Simulation summary

amorphous InGaZnO<sub>4</sub> (a-InGaZnO<sub>4</sub>), In atom (bonded to 6 O; 3.74 Å from the defect) at an O vacancy (charge +2; the missing O was bonded to 1 In, 1 Ga and 2 Zn; nearest metals Zn at 2.2 Å, Zn at 2.4 Å, In at 2.4 Å, Ga at 3.0 Å and In at 3.6 Å) by r²SCAN (remark: not checked against measurements; a learned potential made the glass; includes a lasting rearrangement of the glass; without the cell's charged background, about 0.2 eV higher per unit of positive charge; with the core hole its sign may differ) => initial-state In 1s binding-energy shift (relative to its element's mean in the defect-free film) -0.47 eV, initial-state In 1s binding-energy shift (relative to the same atom without the defect) -0.21 eV
the gas-phase dissociative electron attachment e⁻ + SiHCl3 → SiCl3⁻ + H by CCSD(T)//ωB97X-D3(BJ) (remark: not checked against measurements) => thermochemical threshold energy at 0 K 1.02 eV
O interstitial near the Si(110) interface with SiO<sub>2</sub>, 2.0 Å into the Si from interface 1, bonded to 2 Si at charge 0, Fermi level at the VBM of Si, against O2 molecules by r²SCAN (remark: one site in one model; not checked against measurements) => formation energy (charge 0) -3.36 eV
Ge in place of one Rh atom 3.3 Å below the Si-terminated MnP-type RhSi(011) surface, axes b < a < c by rev-vdW-DF2 (remark: a whole plane shifted sideways, so it may depend on the slab's size; metastable, as a structure with a displaced host atom lies lower) => height of Ge above the clean surface's top atoms -3.17 Å, displacement of Ge from the lattice site 0.17 Å, distance from Ge to the nearest Si 2.55 Å, distance from Ge to the nearest Rh 2.65 Å, Bader charge of Ge 0.10 e, largest displacement of a host atom 0.44 Å
Bi adsorbed on free-standing monolayer 1T-PtSe<sub>2</sub> by dielectric-dependent range-separated hybrid r²SCAN (remark: such values missed their lab check) => transition level above valence band (+1/0) 0.77 eV, transition level below conduction band (+1/0) 1.70 eV, transition level relative to the vacuum level (+1/0) -5.67 eV, transition level above valence band (0/-1) 1.50 eV, transition level below conduction band (0/-1) 0.97 eV, transition level relative to the vacuum level (0/-1) -4.94 eV
Pt_6 on single-layer WS<sub>2</sub>, most stable configuration found, no reaction with the surface by rev-vdW-DF2 (remark: the same calculation in r2SCAN+rVV10 missed its lab check; the program warned about an electronic state) => binding energy per atom against free atoms (positive if bound) 4.04 eV
cubic SrTiO3 in Pm-3m, interstitial Ru, with the pure elements as reservoirs by r²SCAN with HSE06 band edges (remark: a lower state may be missing; not checked against measurements) => formation energy with Fermi level in mid gap 3.71 eV, most stable charge with Fermi level in mid gap 3 e
a-Si<sub>2</sub>N<sub>2</sub>O surface with 1.7 NH<sub>2</sub> nm⁻², 3.4 OH nm⁻² and 3.4 NH nm⁻², reaction N-H* + SiHCl3 → N-SiHCl2* + HCl, surface cell area 1.18 nm² by HSE06-D3(BJ)//r²SCAN+rVV10 (remark: r2SCAN+rVV10 missed its lab check on barriers; includes a surface proton's move; its edge-sharing tetrahedra may be unusually reactive; one patch of a glass that a learned potential made; the slab has a lower form) => activation barrier (from the adsorbed state) 0.57 eV